LDA predicts that a neutral Cu interstitial in Pb6STe5 (space group P-1) (24-atom cell, from the pure elements) (remark: doubtful: it includes the strain energy of another functional's geometry) has a defect formation energy of 1.2 eV.
r2SCAN gives CuIrTi<sub>4</sub> (space group P4/mmm) an energy of formation of -0.4 eV/atom.
HSE12 gives the Zn<sub>2</sub>Cd<sub>2</sub>KAs<sub>3</sub>(11-20) surface (space group R-3m) (4.2 Å film) an ionization energy of 4.5 eV.
PBEsol predicts that germanium incorporated on the indium sublattice in InZnCo<sub>2</sub>Ir<sub>2</sub>Ti<sub>2</sub> (space group P-4m2) (1 in 4) has a substitution energy of -0.8 eV.
r2SCAN predicts that a neutral As vacancy in Cu3AsTe4 (space group I-42m) (32-atom cell, from the pure elements) has a defect formation energy of 1.2 eV.
TASK gives the AgRu<sub>5</sub>Y<sub>6</sub>(001) surface (space group Immm) (14.3 Å film) a density of states within about 0.2 eV of the Fermi level of 0.696 states/eV per atom.
HISS predicts that the (100) surface of Na2LiPSe4 (space group I-4) (7.1 Å film) has an electron affinity of 3.4 eV.
r2SCAN+SOC gives the AuPt<sub>3</sub>(110) surface (space group Pmmm) (4.6 Å film) a work function of 5.6 eV.
PBEsol predicts that the (100) surface of Cd2Hg2ZnS5 (space group I-4m2) (8.1 Å film) has an ionization energy of 5.7 eV.
PBEsol+D3(BJ) predicts that the LiCNS(010) surface (space group Pnma) (7.3 Å film) (remark: doubtful: it includes the strain energy of another functional's geometry) has a surface energy of 0.4 J/m2.
PBEsol predicts that TaFeB4 (space group P6/mmm) has an energy of formation of -0.5 eV/atom.
SOGGA predicts that the Zn<sub>3</sub>Au<sub>4</sub>Ni(110) surface (space group P4/mmm) (4.4 Å film) (remark: doubtful: it includes the strain energy of another functional's geometry) has a surface energy of 1.2 J/m2.
HSE06+D3 gives an ultrathin sheet of BiSrSe<sub>2</sub>F (space group P4/nmm) (1 layer) an ionization energy of 5.4 eV.
HSE06 gives the CuBaPS<sub>4</sub>(100) surface (space group I-4) (13.5 Å film) an electron affinity of 2.3 eV.
PBEsol gives the zircon-type HoPO<sub>4</sub>(110) surface (7.3 Å film) an ionization energy of 6.5 eV.
HSE06 predicts that cadmium incorporated on the gold sublattice (site 1 of 3) in Ga<sub>3</sub>Au<sub>4</sub>La<sub>2</sub>Si (space group C222) (1 in 12) has a density of states within about 0.4 eV of the Fermi level of 0.387 states/eV per atom.